HSE06 run on monoclinic ZrO2 [P21/c], C on O's site next to Cl on O's site, charge 0, spin 1/2, on the O site with 4 Zr at a mean 2.21 Å and the O site with 3 Zr at a mean 2.09 Å, about C1 symmetry, nucleus: Zr with 5 O at 2.06 to 2.26 Å, 1 C at 2.31 Å and 1 Cl at 2.43 Å, 2.31 Å from the atom with the most spin (remark: this charge is never the stable one; the isotropic part is numerically unsure by about 3 MHz; the isotropic part lacks core polarization) finished: zirconium-91 principal hyperfine coupling (smallest in magnitude) = -6.69 MHz, intermediate-magnitude principal value of the ⁹¹Zr hyperfine tensor = -9.08 MHz, ⁹¹Zr hyperfine interaction tensor eigenvalue of greatest magnitude = -21.0 MHz